Simulation summary

## Ca2SnTe3 (P-3m1)
HSE06 results
Debye temperature derived from elastic moduli: 233.1 K

## Zr2Ni3 (Cmce)
PBEsol results
Debye temperature derived from elastic moduli: 339.2 K

## Sn2Ge3C (P3m1)
PBEsol results
Debye temperature derived from elastic moduli: 300.2 K

## BeHgGeSe4 (I-4)
r2SCAN results
Debye temperature derived from elastic moduli: 230.2 K

## SrCaMgH6 (P3m1)
PBEsol results
Debye temperature derived from elastic moduli: 580.9 K

## RuPt5 (C2/m), at 16 gigapascals
r2SCAN results
Debye temperature derived from elastic moduli: 331.3 K

## Sc2HfIn (P4/mmm)
r2SCAN results
Debye temperature derived from elastic moduli: 300.0 K

## Ni4Au3In3 (P2/m)
PBEsol results
Debye temperature derived from elastic moduli: 237.7 K

## InTaNi2 (P4/mmm)
HSE06 results
Debye temperature derived from elastic moduli: 313.6 K

## SrV2O5 (Pmmn)
PBEsol results
Debye temperature derived from elastic moduli: 448.1 K

## Pb2SnS3 (Immm), input structure: Imm2
PBEsol results
Debye temperature derived from elastic moduli: 246.9 K

## Ba2OsN2 (I4/mmm)
r2SCAN results
Debye temperature derived from elastic moduli: 227.8 K

## La8Sb2Te4SeS (C2/m)
PBEsol results
Debye temperature derived from elastic moduli: 230.9 K

## MgBeZn2Te4 (P3m1)
PBEsol results
Debye temperature derived from elastic moduli: 223.3 K

## MnIrCoSn (F-43m)
PBEsol results
Debye temperature derived from elastic moduli: 322.7 K

## SrIn (R-3m), R-3m starting geometry
PBEsol results
Debye temperature derived from elastic moduli: 175.5 K